Task: estimate the PBEsol result for ordered NiGa0.5Al0.5 (space group #123).
Answer: ΔEf -0.55 eV/atom

Task: estimate the r2SCAN+rVV10 result for Hg8AlSi2AsTe16 (space group P-4).
Answer: ΔEf -0.14 eV/atom